F-43m GaAs containing 3.4×10²⁰ cm⁻³ of Sc_Ga defects (1.56% of Ga sites), neutral dopants on a regular lattice, r2SCAN cell of the dopant-free crystal | DFT-r2SCAN | mean linear lattice strain if the cell were freed: 0.141 % | linear lattice strain per dopant density: 4.11 Å³
Pd_5 cluster on a 1T-HfS2 monolayer, lowest total energy among the structures sampled, no cluster-surface reaction | rev-vdW-DF2 (remark: the same calculation in r2SCAN+rVV10 missed its lab check) | binding energy per atom against isolated adatoms (positive if bound): -0.23 eV | energy to detach one atom as an isolated adatom: -0.06 eV | energy per atom relative to the bulk metal: 0.85 eV | binding energy per atom against free atoms (positive if bound): 3.17 eV
interstitial O near the interface of SiO2 on the polar faces of Al0.25Ga0.75N, 5.7 Å into the amorphous SiO2 from interface 2, the N face, (000-1), of Al0.25Ga0.75N against SiO2, bonded to 1 O + 1 Si at charge +1, bonded to 1 Ga + 1 Si at charge -2, Fermi level at the VBM of Al0.25Ga0.75N, against O2 molecules | DFT-r2SCAN (remark: one site in one model; includes a wider rearrangement of the stack; the defect moves or rebonds away from this site; not converged with the cell's size; its depth differs with its charge; not checked against measurements) | formation energy (charge -2): 4.93 eV
one Cd atom on free-standing monolayer 1H-MoTe2 with one Mo vacancy, where it lands | r2SCAN+rVV10 | Bader charge of Cd: 0.23 e | Hirshfeld moment of Cd: 0.11 μB | net spin moment: 4 μB | shortest Cd-Te distance: 2.98 Å
aqueous conversion of [Cd(C2O4)(OH)(H2O)2]⁻ (distorted trigonal bipyramidal, singlet, ligand bound by 2 carboxyl O) to [Cd(C2O4)(OH)(H2O)]⁻ (tetrahedral, singlet, ligand bound by 2 carboxyl O), balanced by liquid water; ligand, in any protonation state: oxalate | PBE0-D3(BJ)/SMD//B3LYP-D4 with no outer waters (remark: not checked against measurements) | standard Gibbs energy change at 25 °C: -1.2 kJ/mol
Al3YN4 (Cm, #8), Cd atom occupying an Y lattice site, ordered phase of the alloy | r2SCAN with HSE06 band edges (remark: such peaks were too low in GaN; this method missed its lab check on levels) | emission peak if radiative (electron capture at charge 0): 1.97 eV
clean (111) surface of copper, O atom (bonded to C and Si, and to Cu of the surface) of intact adsorbed Si(OEt)4, surface coverage 0.67 nm⁻² | PBEsol ΔSCF on r2SCAN+rVV10 geometries (remark: its lab check passed, but had no case like this) | core-level O 1s binding energy (from the Fermi level, calibrated to one measured line): 532.66 eV
the reaction HfCl4(g) + 8 SiH3Cl(g) → HfSi2(s) + 6 SiCl2(g) + 12 H2(g) | rev-vdW-DF2 (remark: this method missed its lab check, putting depositions too far uphill) | electronic reaction energy: 8.28 eV | reaction free energy with each gas at 1 bar (200 °C): 2.44 eV | reaction free energy with each gas at 1 bar (300 °C): 1.36 eV | reaction free energy with each gas at 1 bar (400 °C): 0.27 eV
ordered Ga0.875Al0.125As (F-43m, #216), Er atom occupying an Al lattice site, ordered phase of the alloy | DFT-HSE06 | only stable charge: 0.00 e
Ge dangling bond (backed by two Si and one Ge) with added OH near the interface of SiO2 on relaxed Si0.25Ge0.75(001), 1.4 Å deep in Si0.25Ge0.75, measured from interface 1 | HISS (remark: one site in one model; the site was built around H, so may be tight; a lower structure may be missing; its depth differs with its charge; not checked against measurements) | passivation reaction energy (negative if exothermic) exchanging atoms with O2 molecules and H2 molecules (Fermi level at mid-gap of Si0.25Ge0.75): -3.34 eV | passivation reaction energy (negative if exothermic) from H2O, releasing 1/2 H2 (Fermi level at mid-gap of Si0.25Ge0.75): -0.58 eV
amorphous In2O3 with one added Ca atom, net charge +2, Fermi energy at midgap, cell average over ground-state sites | r2SCAN+rVV10 on r2SCAN geometries (remark: not checked against measurements; a learned potential made the glass) | solution energy (against bulk Ca): -5.93 eV | solution energy (against a free Ca atom): -8.17 eV
sublimation 2 Zn(C4H7)2(s) → Zn2C16H28(g) (C4H7 has SMILES [CH-]=C(C)C), chain structure, space group P21, 16 formula units per primitive cell | PBE0-D4//rev-vdW-DF2 (remark: the same calculation in rev-vdW-DF2 missed its lab check on differences between like compounds) | static sublimation energy (no vibrations): 140.9 kJ/mol | sublimation enthalpy at 298 K (estimated as the static energy minus 2RT): 135.9 kJ/mol